Simulation summary

NaCr2S4 (space group P2/m), (110) surface, 11.9 Å film by PBE → work function 4.91 eV
Ni12Ge2AlSi (space group I4/mmm) by MACE-MPA-0 (machine-learned potential) → energy of formation -0.36 eV/atom